{"compound": "NiPS3 (nickel phosphorus trisulfide)", "system": "freestanding sheet, +1.5% biaxial strain in its plane", "method": "PET-OMAD-S (machine-learned potential)", "strain energy [meV/atom]": 4.354, "average in-plane stress (tensile positive) [N/m]": 1.614}
{"compound": "Li1 Na1 S2", "space_group": "P6_3/mmc", "system": "+1.6% uniaxial strain along [1-100], other dimensions held", "method": "PET-OMAD-S (machine-learned potential)", "strain energy [meV/atom]": 0.777, "uniaxial tensile stress (negative in compression) [GPa]": 0.817}
{"compound": "half-Heusler ScPdSb", "space_group": "F-43m", "system": "+2.25% biaxial strain in the (110) plane, other dimensions held", "method": "PBEsol", "strain energy [meV/atom]": 15.44, "average in-plane stress (tensile positive) [GPa]": 5.183}
{"compound": "Al1 Ga2 In1 Sb4", "space_group": "R3m", "system": "-3% biaxial strain in the (0001) plane", "method": "r2SCAN", "strain energy [meV/atom]": 20.77, "average in-plane stress (tensile positive) [GPa]": -3.771}
{"compound": "2H-copper gallium oxide", "space_group": "P6_3/mmc", "system": "-1.5% biaxial strain in the (0001) plane", "method": "PBE", "strain energy [meV/atom]": 4.675, "average in-plane stress (tensile positive) [GPa]": -4.187}
{"compound": "Se1 Sn2 Te1", "space_group": "P4/mmm", "system": "+1.5% biaxial strain in the (100) plane", "method": "LDA", "strain energy [meV/atom]": 4.022, "average in-plane stress (tensile positive) [GPa]": 1.506}
{"compound": "Pb1 V3", "space_group": "P6_3/mmc", "system": "+1% biaxial strain in the (0001) plane", "method": "PET-OMat-S (machine-learned potential)", "strain energy [meV/atom]": 1.843, "average in-plane stress (tensile positive) [GPa]": 1.788}
{"compound": "Ce3ZrO8", "space_group": "C2/m", "system": "+1.5% biaxial strain in the (100) plane, other dimensions held", "method": "PET-OMat-S (machine-learned potential)", "strain energy [meV/atom]": 6.981, "average in-plane stress (tensile positive) [GPa]": 5.537}
{"compound": "Ge1 O8 Si2 Sn1", "space_group": "Imm2", "system": "+1.5% uniaxial strain along [010], other dimensions held", "method": "PET-MAD-S 1.6 (machine-learned potential)", "strain energy [meV/atom]": 2.954, "uniaxial tensile stress (negative in compression) [GPa]": 6.653}
{"compound": "Ge7 Sn3", "space_group": "R3m", "system": "+2.25% biaxial strain in the (0001) plane", "method": "GFN1-xTB (tight binding)", "strain energy [meV/atom]": 7.985, "average in-plane stress (tensile positive) [GPa]": 2.090}
{"compound": "MgLa2WO6", "space_group": "R-3", "system": "+3.6% biaxial strain in the (11-20) plane, other dimensions held", "method": "PET-OMat-S (machine-learned potential)", "strain energy [meV/atom]": 20.31, "average in-plane stress (tensile positive) [GPa]": 6.937}
{"compound": "Mn2 O4 Y1", "space_group": "C2/c", "system": "+1% biaxial strain in the (001) plane", "method": "SevenNet-0 (machine-learned potential)", "remark": "not the ground state", "strain energy [meV/atom]": 1.437, "average in-plane stress (tensile positive) [GPa]": 1.696}
{"compound": "Mn1 Nb1 Ta1 V3", "space_group": "R3m", "system": "-1% biaxial strain in the (0001) plane", "method": "PET-MAD-S 1.6 (machine-learned potential)", "strain energy [meV/atom]": 2.577, "average in-plane stress (tensile positive) [GPa]": -2.810}
{"compound": "Bi2 Mn1 Te4", "system": "freestanding sheet, +2% biaxial strain in its plane", "method": "SevenNet-0 (machine-learned potential)", "strain energy [meV/atom]": 4.092, "average in-plane stress (tensile positive) [N/m]": 1.351}
{"compound": "C1 N4 Si2", "space_group": "Aea2", "system": "-2% biaxial strain in the (001) plane", "method": "PBE", "strain energy [meV/atom]": 13.06, "average in-plane stress (tensile positive) [GPa]": -6.784}
{"compound": "Pt1 W1", "space_group": "Pmma", "system": "-2% biaxial strain in the (100) plane", "method": "EAM (force field)", "strain energy [meV/atom]": 12.61, "average in-plane stress (tensile positive) [GPa]": -6.353}
{"compound": "Al2 B3 N4 P1", "space_group": "Imm2", "system": "+1.12% shear strain between [001] and [100]", "method": "MACE-MPA-0+D3(BJ) (machine-learned potential)", "strain energy [meV/atom]": 0.508, "shear stress [GPa]": 1.671}
{"compound": "Na2 O6 Sn1 W1", "space_group": "R-3", "system": "+0.75% biaxial strain in the (0001) plane", "method": "PBEsol", "strain energy [meV/atom]": 0.988, "average in-plane stress (tensile positive) [GPa]": 2.035}
{"compound": "Cd1 Cl4 Zn1", "space_group": "C2/m", "system": "-1.2% biaxial strain in the (100) plane", "method": "PBE+D3(BJ)", "strain energy [meV/atom]": 2.083, "average in-plane stress (tensile positive) [GPa]": -1.031}
{"compound": "SiBr3 (hexabromodisilane)", "space_group": "C2/m", "system": "+2.25% shear strain between [100] and [010]", "method": "rev-vdW-DF2", "strain energy [meV/atom]": 0.360, "shear stress [GPa]": 0.156}
{"compound": "CdZnS2", "space_group": "P3m1", "system": "-1.2% uniaxial strain along [0001]", "method": "PBEsol", "strain energy [meV/atom]": 1.012, "uniaxial tensile stress (negative in compression) [GPa]": -1.154}
{"compound": "TiHfSi", "space_group": "P63/mmc", "system": "-1.2% biaxial strain in the (0001) plane", "method": "PET-OMAD-S (machine-learned potential)", "strain energy [meV/atom]": 4.795, "average in-plane stress (tensile positive) [GPa]": -4.009}
{"compound": "HfTiS6", "system": "sheet, -2% biaxial strain in its plane", "method": "PBEsol", "strain energy [meV/atom]": 8.576, "average in-plane stress (tensile positive) [N/m]": -3.019}
{"compound": "Cd2 Mg2 Se3 Te1", "space_group": "Cm", "system": "+2.4% biaxial strain in the (001) plane", "method": "PET-OMat-S (machine-learned potential)", "strain energy [meV/atom]": 5.834, "average in-plane stress (tensile positive) [GPa]": 1.278}
{"compound": "AgF", "space_group": "Pm-3m", "system": "+1% biaxial strain in the (001) plane", "method": "PBE", "strain energy [meV/atom]": 0.640, "average in-plane stress (tensile positive) [GPa]": 0.959}
{"compound": "Nb3 W2", "space_group": "Fmmm", "system": "+1% biaxial strain in the (001) plane", "method": "MACE-MPA-0 (machine-learned potential)", "strain energy [meV/atom]": 3.239, "average in-plane stress (tensile positive) [GPa]": 2.885}
{"compound": "TaNbMo4P6", "space_group": "Cm", "system": "-1.5% biaxial strain in the (100) plane", "method": "PBEsol", "strain energy [meV/atom]": 8.860, "average in-plane stress (tensile positive) [GPa]": -6.613}
{"compound": "Mg1 O6 Pt1 Sr3", "space_group": "R-3c", "system": "+0.8% uniaxial strain along [1-100]", "method": "PET-MAD-S 1.6 (machine-learned potential)", "strain energy [meV/atom]": 0.424, "uniaxial tensile stress (negative in compression) [GPa]": 1.272}
{"compound": "4H-Ge", "space_group": "P63/mmc", "system": "+2% biaxial strain in the (0001) plane", "method": "BLYP", "strain energy [meV/atom]": 7.365, "average in-plane stress (tensile positive) [GPa]": 2.240}
{"compound": "GaAlN2", "space_group": "P3m1", "system": "-2.25% uniaxial strain along [11-20], other dimensions held", "method": "PET-MAD-S 1.6 (machine-learned potential)", "strain energy [meV/atom]": 6.508, "uniaxial tensile stress (negative in compression) [GPa]": -8.689}
{"compound": "BiSbTe3", "space_group": "Pmc21", "system": "+0.8% biaxial strain in the (001) plane", "method": "PET-OMAD-S+D3(BJ) (machine-learned potential)", "strain energy [meV/atom]": 0.780, "average in-plane stress (tensile positive) [GPa]": 0.514}
{"compound": "Na3 S3 Sb1 Se1", "space_group": "R3m", "system": "-2.25% biaxial strain in the (0001) plane", "method": "MACE-MPA-0 (machine-learned potential)", "strain energy [meV/atom]": 1.234, "average in-plane stress (tensile positive) [GPa]": -0.416}